Simulation summary

Formula; Symmetry; Functional; Electron-phonon resistivity at 300 K [μΩ-cm]; measured
Hf2ZrN; P6_3/mmc; PBEsol; 133.7; -
ScNbB4; P6/mmm; r2SCAN; 8.3; -
CaIr2Ge2; I4/mmm; r2SCAN; 15.5; -
CrB-type YGe; Cmcm; PBEsol; 25.2; resistivity 79 μΩ cm (298 K)
HfTi3As2; I4mm; PBEsol; 20.0; -
LiPtH3; Pm-3m; r2SCAN; 3.7; -
YPd6Pb; Fm-3m; PBEsol; 13.2; -
PaNi; Cmcm; PBEsol; 23.2; -
Mg2Be2As3; R-3m; r2SCAN; 63.2; -
PaRhGa2; Cmcm; PBEsol; 50.7; -
Ca2Pd3Si; R-3m; PBEsol; 12.4; -
Th2InH4; I4/mcm; r2SCAN; 29.6; -